Relaxed structures from a DFT study of Nb at the Σ11 (113)[1-10] symmetric tilt grain boundary in fcc Ir

They can include metastable forms and reference structures, such as a clean host or a free molecule. Learned potentials proposed many of the starting structures, and made any amorphous part.

A periodic cell (Ir153Nb), relaxed in r2SCAN with the first 21 atoms held:
154
Lattice="9.5158 -4.5086 0 0 9.0173 0 0 0 25.7641" pbc="T T T"
Ir 7.477 -2.276 0
Ir 0.68 2.233 0
Ir 3.399 2.233 0
Ir 6.117 2.233 0
Ir 8.836 2.233 0
Ir 2.039 6.741 0
Ir 4.758 6.741 0
Ir 2.039 0.203 1.291
Ir 4.758 0.203 1.291
Ir 7.477 0.203 1.291
Ir 0.68 4.712 1.291
Ir 3.399 4.712 1.291
Ir 6.117 4.712 1.291
Ir 8.836 4.712 1.291
Ir 2.039 0.203 24.473
Ir 4.758 0.203 24.473
Ir 7.477 0.203 24.473
Ir 0.68 4.712 24.473
Ir 3.399 4.712 24.473
Ir 6.117 4.712 24.473
Ir 8.836 4.712 24.473
Ir 6.122 -1.837 2.347
Ir 8.839 -1.84 2.338
Ir 2.042 2.67 2.34
Ir 4.76 2.669 2.338
Ir 7.477 2.671 2.347
Ir 0.681 7.178 2.342
Ir 3.402 7.178 2.342
Ir 0.68 0.621 3.555
Ir 3.396 0.621 3.556
Ir 6.115 0.621 3.554
Ir 8.837 0.62 3.555
Ir 2.038 5.129 3.557
Ir 4.755 5.128 3.555
Ir 7.477 5.129 3.554
Ir 4.756 -1.436 4.691
Ir 7.478 -1.436 4.691
Ir 0.682 3.074 4.693
Ir 3.394 3.074 4.692
Ir 6.114 3.073 4.691
Ir 8.836 3.072 4.691
Ir 2.039 7.581 4.693
Ir 8.84 -3.481 5.86
Ir 2.041 1.029 5.867
Ir 4.757 1.027 5.86
Ir 7.478 1.029 5.861
Ir 0.681 5.535 5.866
Ir 3.401 5.535 5.866
Ir 6.119 5.537 5.861
Ir 3.398 -1.024 7.014
Ir 6.115 -1.024 7.012
Ir 8.817 -1.026 6.99
Ir 2.038 3.492 7.024
Ir 4.775 3.482 6.989
Ir 7.477 3.484 7.011
Ir 0.678 7.993 7.014
Ir 7.477 -3.067 8.186
Ir 0.684 1.446 8.185
Ir 3.396 1.446 8.186
Ir 6.12 1.442 8.186
Ir 8.841 1.44 8.188
Ir 2.041 5.948 8.189
Ir 4.756 5.948 8.189
Ir 2.041 -0.644 9.315
Ir 4.764 -0.591 9.307
Ir 7.48 -0.61 9.32
Ir 0.69 3.891 9.332
Ir 3.391 3.892 9.332
Ir 6.117 3.898 9.32
Ir 8.833 3.919 9.307
Ir 6.115 -2.664 10.539
Ir 8.84 -2.66 10.533
Ir 4.752 1.849 10.532
Ir 7.476 1.844 10.539
Ir 0.676 6.352 10.546
Ir 3.399 6.352 10.545
Ir 2.038 1.85 10.553
Ir 0.683 -0.198 11.586
Ir 3.395 -0.2 11.587
Ir 6.091 -0.198 11.588
Ir 8.828 -0.212 11.589
Nb 2.039 4.311 11.64
Ir 4.766 4.297 11.588
Ir 7.502 4.311 11.589
Ir 4.758 -2.234 12.88
Ir 7.472 -2.227 12.882
Ir 0.646 2.261 12.879
Ir 3.437 2.261 12.879
Ir 6.127 2.281 12.882
Ir 8.842 2.275 12.879
Ir 2.042 6.817 12.889
Ir 0.682 -0.2 14.183
Ir 3.401 -0.2 14.184
Ir 6.114 -0.202 14.172
Ir 8.847 -0.199 14.172
Ir 2.041 4.34 14.191
Ir 4.751 4.31 14.172
Ir 7.485 4.306 14.172
Ir 6.118 -2.667 15.223
Ir 8.838 -2.663 15.231
Ir 2.039 1.849 15.218
Ir 4.757 1.846 15.231
Ir 7.477 1.841 15.223
Ir 0.678 6.35 15.233
Ir 3.401 6.349 15.234
Ir 2.041 -0.616 16.447
Ir 4.761 -0.616 16.444
Ir 7.476 -0.615 16.436
Ir 6.121 3.893 16.436
Ir 8.837 3.893 16.444
Ir 0.671 3.882 16.463
Ir 3.411 3.882 16.464
Ir 7.475 -3.067 17.581
Ir 0.679 1.438 17.579
Ir 3.399 1.438 17.579
Ir 6.12 1.441 17.581
Ir 8.835 1.44 17.577
Ir 2.039 5.946 17.582
Ir 4.76 5.95 17.578
Ir 3.4 -1.025 18.751
Ir 6.118 -1.023 18.75
Ir 8.835 -1.023 18.751
Ir 2.04 3.484 18.753
Ir 4.761 3.485 18.751
Ir 7.478 3.486 18.75
Ir 0.68 7.993 18.751
Ir 8.838 -3.483 19.901
Ir 2.041 1.025 19.901
Ir 4.76 1.026 19.901
Ir 7.479 1.027 19.902
Ir 0.681 5.534 19.902
Ir 3.401 5.534 19.902
Ir 6.119 5.535 19.902
Ir 4.761 -1.437 21.071
Ir 7.48 -1.437 21.07
Ir 0.682 3.071 21.073
Ir 3.401 3.071 21.073
Ir 6.118 3.072 21.07
Ir 8.837 3.071 21.071
Ir 2.041 7.58 21.072
Ir 0.68 0.62 22.208
Ir 3.4 0.62 22.208
Ir 6.118 0.619 22.208
Ir 8.837 0.619 22.209
Ir 2.04 5.129 22.208
Ir 4.759 5.129 22.208
Ir 7.477 5.128 22.208
Ir 6.119 -1.839 23.425
Ir 8.838 -1.838 23.423
Ir 2.041 2.67 23.423
Ir 4.76 2.67 23.422
Ir 7.479 2.67 23.425
Ir 0.681 7.179 23.422
Ir 3.4 7.179 23.422

A periodic cell (Ir153Nb), relaxed in r2SCAN with the first 21 atoms held:
154
Lattice="9.5158 -4.5086 0 0 9.0173 0 0 0 25.7641" pbc="T T T"
Ir 7.477 -2.276 0
Ir 0.68 2.233 0
Ir 3.399 2.233 0
Ir 6.117 2.233 0
Ir 8.836 2.233 0
Ir 2.039 6.741 0
Ir 4.758 6.741 0
Ir 2.039 0.203 1.291
Ir 4.758 0.203 1.291
Ir 7.477 0.203 1.291
Ir 0.68 4.712 1.291
Ir 3.399 4.712 1.291
Ir 6.117 4.712 1.291
Ir 8.836 4.712 1.291
Ir 2.039 0.203 24.473
Ir 4.758 0.203 24.473
Ir 7.477 0.203 24.473
Ir 0.68 4.712 24.473
Ir 3.399 4.712 24.473
Ir 6.117 4.712 24.473
Ir 8.836 4.712 24.473
Ir 6.12 -1.838 2.341
Ir 8.839 -1.838 2.342
Ir 2.042 2.671 2.34
Ir 4.76 2.672 2.341
Ir 7.479 2.671 2.341
Ir 0.682 7.178 2.341
Ir 3.401 7.179 2.342
Ir 0.679 0.622 3.553
Ir 3.397 0.621 3.553
Ir 6.116 0.622 3.553
Ir 8.831 0.622 3.557
Ir 2.039 5.13 3.557
Ir 4.757 5.13 3.556
Ir 7.479 5.131 3.556
Ir 4.757 -1.434 4.693
Ir 7.476 -1.435 4.69
Ir 0.68 3.075 4.691
Ir 3.398 3.073 4.693
Ir 6.116 3.075 4.692
Ir 8.836 3.074 4.69
Ir 2.039 7.583 4.692
Ir 8.837 -3.48 5.86
Ir 2.043 1.029 5.86
Ir 4.758 1.029 5.86
Ir 7.479 1.029 5.86
Ir 0.682 5.537 5.861
Ir 3.4 5.536 5.862
Ir 6.119 5.537 5.861
Ir 3.398 -1.02 7.017
Ir 6.116 -1.021 7.01
Ir 8.834 -1.019 7.013
Ir 2.037 3.486 7.014
Ir 4.758 3.487 7.013
Ir 7.478 3.49 7.012
Ir 0.68 7.997 7.008
Ir 7.479 -3.069 8.185
Ir 0.667 1.442 8.157
Ir 3.4 1.445 8.185
Ir 6.134 1.441 8.157
Ir 8.838 1.44 8.184
Ir 2.039 5.95 8.184
Ir 4.761 5.95 8.184
Ir 2.042 -0.611 9.322
Ir 4.759 -0.611 9.322
Ir 7.478 -0.611 9.326
Ir 0.685 3.896 9.324
Ir 3.4 3.885 9.321
Ir 6.116 3.896 9.324
Ir 8.839 3.897 9.326
Ir 8.839 -2.657 10.536
Ir 6.133 -2.637 10.524
Ir 2.037 1.847 10.54
Ir 4.757 1.848 10.539
Ir 7.471 1.851 10.536
Ir 3.397 6.323 10.514
Ir 0.662 6.38 10.524
Ir 0.689 -0.184 11.591
Ir 3.398 -0.208 11.589
Ir 6.107 -0.184 11.592
Ir 8.84 -0.193 11.591
Ir 2.053 4.312 11.589
Ir 4.744 4.311 11.589
Ir 7.472 4.316 11.59
Ir 4.761 -2.234 12.88
Ir 7.447 -2.227 12.88
Nb 3.402 2.24 12.882
Ir 0.665 2.297 12.88
Ir 6.138 2.297 12.88
Ir 8.872 2.283 12.881
Ir 2.042 6.784 12.88
Ir 0.693 -0.187 14.173
Ir 3.402 -0.212 14.175
Ir 6.111 -0.186 14.172
Ir 8.844 -0.196 14.174
Ir 2.057 4.307 14.174
Ir 4.747 4.31 14.174
Ir 7.476 4.314 14.172
Ir 8.84 -2.659 15.226
Ir 6.135 -2.639 15.238
Ir 2.039 1.846 15.223
Ir 4.76 1.846 15.223
Ir 7.474 1.849 15.226
Ir 3.399 6.321 15.248
Ir 0.664 6.377 15.238
Ir 2.042 -0.612 16.441
Ir 4.759 -0.612 16.441
Ir 7.478 -0.612 16.437
Ir 0.685 3.895 16.44
Ir 3.401 3.884 16.442
Ir 6.117 3.895 16.439
Ir 8.839 3.897 16.437
Ir 7.478 -3.07 17.579
Ir 0.665 1.441 17.605
Ir 3.399 1.444 17.578
Ir 6.133 1.44 17.606
Ir 8.836 1.439 17.578
Ir 2.038 5.95 17.579
Ir 4.761 5.949 17.579
Ir 3.4 -1.022 18.747
Ir 2.039 3.485 18.75
Ir 4.761 3.486 18.75
Ir 6.118 -1.022 18.755
Ir 8.836 -1.02 18.751
Ir 7.479 3.489 18.751
Ir 0.682 7.995 18.755
Ir 8.838 -3.481 19.902
Ir 2.043 1.028 19.903
Ir 4.758 1.028 19.903
Ir 7.479 1.028 19.903
Ir 0.682 5.536 19.902
Ir 3.4 5.535 19.901
Ir 6.119 5.536 19.901
Ir 4.76 -1.436 21.071
Ir 7.479 -1.437 21.074
Ir 0.683 3.073 21.073
Ir 3.401 3.071 21.071
Ir 6.119 3.073 21.072
Ir 8.839 3.072 21.074
Ir 2.042 7.581 21.071
Ir 0.681 0.62 22.21
Ir 3.4 0.621 22.21
Ir 6.118 0.621 22.209
Ir 8.834 0.621 22.207
Ir 2.04 5.129 22.207
Ir 4.759 5.129 22.207
Ir 7.481 5.13 22.207
Ir 6.12 -1.839 23.423
Ir 8.839 -1.837 23.423
Ir 2.042 2.671 23.424
Ir 4.761 2.671 23.423
Ir 7.478 2.671 23.423
Ir 0.682 7.178 23.424
Ir 3.401 7.179 23.421

A periodic cell (Ir153Nb), relaxed in r2SCAN with the first 21 atoms held:
154
Lattice="9.5158 -4.5086 0 0 9.0173 0 0 0 25.7641" pbc="T T T"
Ir 7.477 -2.276 0
Ir 0.68 2.233 0
Ir 3.399 2.233 0
Ir 6.117 2.233 0
Ir 8.836 2.233 0
Ir 2.039 6.741 0
Ir 4.758 6.741 0
Ir 2.039 0.203 1.291
Ir 4.758 0.203 1.291
Ir 7.477 0.203 1.291
Ir 0.68 4.712 1.291
Ir 3.399 4.712 1.291
Ir 6.117 4.712 1.291
Ir 8.836 4.712 1.291
Ir 2.039 0.203 24.473
Ir 4.758 0.203 24.473
Ir 7.477 0.203 24.473
Ir 0.68 4.712 24.473
Ir 3.399 4.712 24.473
Ir 6.117 4.712 24.473
Ir 8.836 4.712 24.473
Ir 6.119 -1.839 2.338
Ir 8.84 -1.838 2.341
Ir 2.042 2.669 2.342
Ir 4.76 2.67 2.341
Ir 7.481 2.669 2.338
Ir 0.683 7.179 2.341
Ir 3.401 7.179 2.342
Ir 0.679 0.622 3.555
Ir 3.396 0.622 3.554
Ir 6.116 0.621 3.554
Ir 8.836 0.62 3.554
Ir 2.039 5.129 3.556
Ir 4.757 5.129 3.555
Ir 7.476 5.13 3.554
Ir 4.757 -1.435 4.69
Ir 7.475 -1.434 4.691
Ir 0.679 3.072 4.695
Ir 3.399 3.073 4.695
Ir 6.118 3.075 4.691
Ir 8.837 3.073 4.69
Ir 2.039 7.582 4.697
Ir 8.823 -3.484 5.839
Ir 4.774 1.024 5.841
Ir 2.041 1.032 5.868
Ir 7.479 1.026 5.863
Ir 0.68 5.536 5.864
Ir 3.402 5.535 5.864
Ir 6.119 5.535 5.864
Ir 3.397 -1.016 7.013
Ir 6.118 -1.021 7.019
Ir 8.835 -1.023 7.016
Ir 2.038 3.487 7.019
Ir 4.756 3.486 7.016
Ir 7.474 3.487 7.019
Ir 0.679 8.001 7.013
Ir 7.481 -3.066 8.189
Ir 0.683 1.442 8.187
Ir 3.399 1.441 8.187
Ir 6.116 1.443 8.19
Ir 8.83 1.462 8.177
Ir 2.041 5.93 8.175
Ir 4.767 5.97 8.177
Ir 2.041 -0.619 9.325
Ir 4.753 -0.608 9.328
Ir 7.478 -0.612 9.327
Ir 0.678 3.89 9.319
Ir 3.404 3.889 9.319
Ir 6.121 3.896 9.327
Ir 8.845 3.901 9.329
Ir 6.082 -2.662 10.544
Ir 8.832 -2.665 10.538
Ir 4.76 1.844 10.537
Ir 7.509 1.847 10.543
Ir 0.687 6.352 10.544
Ir 3.387 6.351 10.545
Nb 2.038 1.847 10.561
Ir 0.677 -0.201 11.589
Ir 3.401 -0.201 11.588
Ir 6.118 -0.199 11.591
Ir 8.843 -0.204 11.59
Ir 2.04 4.305 11.59
Ir 4.752 4.303 11.591
Ir 7.476 4.31 11.591
Ir 7.483 -2.229 12.886
Ir 8.826 2.242 12.902
Ir 0.686 2.294 12.899
Ir 3.399 2.294 12.897
Ir 6.117 2.278 12.886
Ir 2.042 6.821 12.901
Ir 4.775 6.753 12.902
Ir 0.676 -0.195 14.169
Ir 3.408 -0.195 14.17
Ir 6.12 -0.2 14.172
Ir 8.834 -0.2 14.175
Ir 2.041 4.311 14.177
Ir 4.766 4.308 14.175
Ir 7.479 4.309 14.172
Ir 6.119 -2.666 15.235
Ir 8.825 -2.673 15.246
Ir 2.039 1.844 15.223
Ir 4.77 1.836 15.245
Ir 7.476 1.843 15.234
Ir 0.681 6.353 15.223
Ir 3.399 6.353 15.221
Ir 2.041 -0.617 16.441
Ir 4.76 -0.619 16.443
Ir 7.478 -0.617 16.444
Ir 0.681 3.891 16.443
Ir 3.4 3.891 16.443
Ir 6.12 3.892 16.444
Ir 8.838 3.889 16.442
Ir 7.477 -3.069 17.582
Ir 0.681 1.438 17.58
Ir 3.398 1.438 17.579
Ir 6.118 1.44 17.583
Ir 8.838 1.438 17.582
Ir 2.039 5.948 17.58
Ir 4.757 5.947 17.581
Ir 3.399 -1.023 18.749
Ir 2.04 3.486 18.75
Ir 0.681 7.994 18.749
Ir 6.118 -1.023 18.752
Ir 8.838 -1.024 18.751
Ir 4.758 3.484 18.75
Ir 7.478 3.485 18.752
Ir 8.838 -3.483 19.904
Ir 2.041 1.026 19.901
Ir 4.759 1.026 19.904
Ir 7.478 1.027 19.9
Ir 0.682 5.535 19.901
Ir 3.401 5.535 19.9
Ir 6.121 5.536 19.899
Ir 4.761 -1.439 21.071
Ir 7.48 -1.437 21.071
Ir 0.683 3.071 21.071
Ir 3.4 3.071 21.071
Ir 6.12 3.072 21.072
Ir 8.839 3.07 21.071
Ir 2.042 7.58 21.07
Ir 0.68 0.619 22.209
Ir 3.4 0.619 22.209
Ir 6.118 0.62 22.206
Ir 8.838 0.619 22.209
Ir 2.04 5.129 22.208
Ir 4.758 5.128 22.209
Ir 7.477 5.129 22.207
Ir 6.119 -1.838 23.423
Ir 8.839 -1.838 23.422
Ir 2.042 2.67 23.423
Ir 4.76 2.671 23.422
Ir 7.479 2.671 23.423
Ir 0.682 7.179 23.422
Ir 3.4 7.179 23.422

A periodic cell (Ir153Nb), relaxed in r2SCAN with the first 21 atoms held:
154
Lattice="9.5158 -4.5086 0 0 9.0173 0 0 0 25.7641" pbc="T T T"
Ir 7.477 -2.276 0
Ir 0.68 2.233 0
Ir 3.399 2.233 0
Ir 6.117 2.233 0
Ir 8.836 2.233 0
Ir 2.039 6.741 0
Ir 4.758 6.741 0
Ir 2.039 0.203 1.291
Ir 4.758 0.203 1.291
Ir 7.477 0.203 1.291
Ir 0.68 4.712 1.291
Ir 3.399 4.712 1.291
Ir 6.117 4.712 1.291
Ir 8.836 4.712 1.291
Ir 2.039 0.203 24.473
Ir 4.758 0.203 24.473
Ir 7.477 0.203 24.473
Ir 0.68 4.712 24.473
Ir 3.399 4.712 24.473
Ir 6.117 4.712 24.473
Ir 8.836 4.712 24.473
Ir 6.12 -1.838 2.341
Ir 8.839 -1.839 2.34
Ir 2.043 2.67 2.34
Ir 4.758 2.67 2.339
Ir 7.478 2.67 2.34
Ir 0.682 7.179 2.341
Ir 3.401 7.178 2.341
Ir 0.681 0.622 3.553
Ir 3.398 0.622 3.56
Ir 6.114 0.621 3.554
Ir 8.834 0.625 3.555
Ir 2.038 5.129 3.558
Ir 4.757 5.13 3.558
Ir 7.477 5.133 3.555
Ir 4.758 -1.436 4.694
Ir 7.475 -1.437 4.693
Ir 0.664 3.073 4.669
Ir 3.398 3.078 4.695
Ir 6.131 3.072 4.668
Ir 8.836 3.072 4.693
Ir 2.038 7.581 4.694
Ir 8.837 -3.477 5.866
Ir 2.043 1.034 5.865
Ir 4.756 1.034 5.866
Ir 7.479 1.031 5.866
Ir 0.683 5.54 5.866
Ir 3.4 5.534 5.868
Ir 6.117 5.539 5.867
Ir 3.397 -1.051 7.004
Ir 6.125 -0.994 7.001
Ir 8.836 -1.018 7.012
Ir 2.037 3.485 7.017
Ir 4.757 3.486 7.017
Ir 7.474 3.49 7.012
Ir 0.669 8.023 7.002
Ir 7.478 -3.065 8.187
Ir 0.686 1.449 8.188
Ir 3.4 1.443 8.195
Ir 6.114 1.449 8.189
Ir 8.838 1.444 8.187
Ir 2.044 5.946 8.192
Ir 4.756 5.947 8.192
Ir 2.045 -0.613 9.328
Ir 4.755 -0.613 9.327
Ir 7.446 -0.616 9.323
Ir 0.678 3.894 9.322
Nb 3.399 3.901 9.348
Ir 6.121 3.895 9.321
Ir 8.869 3.893 9.324
Ir 6.114 -2.674 10.535
Ir 8.837 -2.67 10.538
Ir 7.472 1.838 10.537
Ir 0.68 6.344 10.534
Ir 3.397 6.356 10.548
Ir 2.036 1.852 10.551
Ir 4.757 1.852 10.551
Ir 0.674 -0.226 11.603
Ir 3.398 -0.166 11.61
Ir 6.123 -0.226 11.603
Ir 8.828 -0.205 11.587
Ir 2.011 4.323 11.604
Ir 4.788 4.324 11.605
Ir 7.485 4.303 11.587
Ir 4.76 -2.231 12.882
Ir 7.476 -2.228 12.881
Ir 0.678 2.279 12.888
Ir 3.402 2.285 12.877
Ir 6.124 2.279 12.888
Ir 8.843 2.28 12.882
Ir 2.042 6.786 12.883
Ir 0.681 -0.199 14.18
Ir 3.401 -0.207 14.181
Ir 6.121 -0.199 14.179
Ir 8.841 -0.201 14.175
Ir 2.049 4.302 14.193
Ir 4.752 4.301 14.193
Ir 7.477 4.309 14.175
Ir 6.119 -2.67 15.23
Ir 8.834 -2.669 15.225
Ir 2.038 1.839 15.229
Ir 4.76 1.839 15.228
Ir 7.48 1.84 15.225
Ir 0.68 6.347 15.23
Ir 3.4 6.349 15.226
Ir 2.04 -0.619 16.443
Ir 4.76 -0.618 16.443
Ir 7.479 -0.618 16.443
Ir 0.68 3.89 16.444
Ir 6.121 3.889 16.444
Ir 8.837 3.89 16.444
Ir 3.401 3.889 16.456
Ir 7.477 -3.07 17.58
Ir 0.679 1.438 17.579
Ir 3.399 1.437 17.581
Ir 6.119 1.439 17.58
Ir 8.836 1.438 17.58
Ir 2.039 5.948 17.581
Ir 4.759 5.949 17.581
Ir 2.04 3.484 18.749
Ir 4.759 3.484 18.75
Ir 3.399 -1.024 18.752
Ir 6.119 -1.025 18.751
Ir 8.837 -1.025 18.752
Ir 7.477 3.483 18.752
Ir 0.68 7.993 18.751
Ir 8.838 -3.483 19.9
Ir 2.041 1.026 19.901
Ir 4.76 1.025 19.901
Ir 7.479 1.025 19.9
Ir 0.682 5.534 19.901
Ir 3.4 5.534 19.902
Ir 6.119 5.534 19.901
Ir 4.76 -1.438 21.07
Ir 7.479 -1.438 21.072
Ir 0.681 3.071 21.072
Ir 3.401 3.071 21.072
Ir 6.12 3.071 21.072
Ir 8.838 3.071 21.073
Ir 2.041 7.58 21.07
Ir 0.68 0.62 22.208
Ir 3.399 0.619 22.208
Ir 6.119 0.619 22.208
Ir 8.837 0.62 22.208
Ir 2.04 5.128 22.208
Ir 4.759 5.128 22.208
Ir 7.477 5.128 22.208
Ir 6.118 -1.838 23.421
Ir 8.838 -1.839 23.424
Ir 2.041 2.669 23.422
Ir 4.76 2.67 23.422
Ir 7.479 2.67 23.425
Ir 0.683 7.179 23.421
Ir 3.401 7.178 23.423

A slab (Ir153Nb), relaxed in r2SCAN with the first 21 atoms held:
154
Lattice="9.5158 -4.5086 0 0 9.0173 0 0 0 37.1" pbc="T T F"
Ir 2.036 0.199 17.839
Ir 4.755 0.199 17.839
Ir 7.474 0.199 17.839
Ir 0.677 4.708 17.839
Ir 3.396 4.707 17.839
Ir 6.114 4.707 17.839
Ir 8.833 4.707 17.839
Ir 7.474 -2.278 19.133
Ir 0.677 2.231 19.133
Ir 3.396 2.231 19.133
Ir 6.114 2.231 19.133
Ir 8.833 2.231 19.133
Ir 2.036 6.739 19.133
Ir 4.755 6.739 19.133
Ir 2.036 0.206 20.416
Ir 4.755 0.206 20.416
Ir 7.474 0.206 20.416
Ir 0.677 4.715 20.416
Ir 3.396 4.715 20.416
Ir 6.114 4.715 20.416
Ir 8.833 4.715 20.416
Ir 4.755 -2.202 6.492
Ir 7.474 -2.202 6.492
Ir 0.676 2.306 6.492
Ir 3.395 2.306 6.492
Ir 6.114 2.306 6.492
Ir 8.833 2.306 6.492
Ir 2.036 6.815 6.492
Ir 0.674 -0.18 7.388
Ir 3.393 -0.181 7.389
Ir 6.112 -0.18 7.388
Ir 8.83 -0.18 7.389
Ir 2.033 4.328 7.388
Ir 4.752 4.328 7.388
Ir 7.471 4.328 7.388
Ir 6.114 -2.697 8.665
Ir 8.833 -2.697 8.665
Ir 2.036 1.812 8.665
Ir 4.754 1.812 8.665
Ir 7.473 1.812 8.665
Ir 0.676 6.321 8.665
Ir 3.395 6.321 8.665
Ir 2.037 -0.617 9.791
Ir 4.756 -0.617 9.792
Ir 7.475 -0.617 9.792
Ir 0.678 3.892 9.791
Ir 3.397 3.892 9.792
Ir 6.115 3.892 9.791
Ir 8.834 3.892 9.792
Ir 7.472 -3.077 10.942
Ir 0.675 1.432 10.942
Ir 3.394 1.432 10.942
Ir 6.113 1.432 10.942
Ir 8.832 1.432 10.942
Ir 2.035 5.941 10.942
Ir 4.754 5.941 10.942
Ir 3.395 -1.028 12.098
Ir 6.113 -1.027 12.097
Ir 8.832 -1.027 12.098
Ir 2.035 3.481 12.097
Ir 4.754 3.481 12.097
Ir 7.473 3.481 12.098
Ir 0.676 7.99 12.097
Ir 8.833 -3.485 13.275
Ir 2.036 1.024 13.275
Ir 4.755 1.024 13.275
Ir 7.474 1.024 13.275
Ir 0.677 5.533 13.275
Ir 3.395 5.532 13.275
Ir 6.114 5.533 13.275
Ir 4.754 -1.438 14.424
Ir 7.473 -1.438 14.425
Ir 0.676 3.07 14.425
Ir 3.395 3.07 14.425
Ir 6.114 3.07 14.424
Ir 8.832 3.07 14.425
Ir 2.035 7.579 14.424
Ir 0.675 0.617 15.578
Ir 3.394 0.617 15.578
Ir 6.114 0.617 15.578
Ir 8.832 0.617 15.578
Ir 2.035 5.126 15.578
Ir 4.754 5.126 15.578
Ir 7.472 5.126 15.578
Ir 6.114 -1.841 16.785
Ir 8.834 -1.842 16.788
Ir 2.037 2.667 16.787
Ir 4.756 2.667 16.786
Ir 7.475 2.667 16.788
Ir 0.679 7.177 16.785
Ir 3.397 7.175 16.787
Ir 6.115 -1.836 21.467
Ir 8.835 -1.836 21.471
Ir 2.038 2.672 21.467
Ir 4.753 2.672 21.466
Ir 7.472 2.673 21.47
Ir 0.676 7.181 21.467
Ir 3.396 7.181 21.467
Ir 0.679 0.623 22.691
Ir 3.396 0.624 22.695
Ir 6.112 0.623 22.69
Ir 8.832 0.627 22.692
Ir 2.034 5.129 22.69
Ir 4.756 5.129 22.689
Ir 7.475 5.135 22.692
Ir 4.754 -1.435 23.812
Ir 7.473 -1.434 23.818
Ir 0.664 3.075 23.796
Ir 3.396 3.079 23.82
Ir 6.126 3.075 23.797
Ir 8.834 3.075 23.818
Ir 2.037 7.581 23.812
Ir 8.832 -3.474 25.008
Ir 2.042 1.032 25.011
Ir 4.748 1.031 25.01
Ir 7.474 1.034 25.008
Ir 0.678 5.54 25.009
Ir 3.395 5.532 25.005
Ir 6.113 5.539 25.009
Ir 3.394 -1.056 26.135
Ir 6.122 -0.997 26.137
Ir 2.033 3.484 26.147
Ir 4.755 3.485 26.148
Ir 0.666 8.021 26.137
Ir 8.832 -1.018 26.158
Ir 7.472 3.491 26.159
Ir 7.473 -3.067 27.318
Ir 0.687 1.447 27.319
Ir 6.104 1.447 27.319
Ir 8.834 1.441 27.319
Ir 3.396 1.463 27.342
Ir 2.042 5.938 27.319
Ir 4.749 5.937 27.32
Ir 2.048 -0.64 28.419
Ir 4.743 -0.641 28.418
Ir 7.435 -0.646 28.427
Ir 0.684 3.871 28.434
Ir 6.107 3.871 28.435
Ir 8.872 3.863 28.428
Nb 3.395 3.907 28.486
Ir 6.106 -2.647 29.708
Ir 8.841 -2.639 29.717
Ir 7.462 1.869 29.715
Ir 0.68 6.369 29.71
Ir 2.017 1.874 29.755
Ir 4.77 1.875 29.756
Ir 3.396 6.4 29.758
Ir 0.682 -0.168 30.611
Ir 6.109 -0.167 30.611
Ir 8.811 -0.16 30.591
Ir 3.395 -0.131 30.616
Ir 7.495 4.348 30.591
Ir 2.032 4.356 30.641
Ir 4.761 4.357 30.642
